DFT results

Si(100)-(2×1):H with one H bonded to each Si of every dimer, band of the antisymmetric Ru-C stretch of CH bonded to two C and Ru (mixed with the skeletal bend at CH bonded to two C and Ru; one mode per cell) at the reacting site after the step Si-H* + RuCp2 → Si-Ru(C5H5)* + CpH, 1.2 nm² cell by PBEsol (remark: the product may have lower forms) → wave number (harmonic) 392 cm-1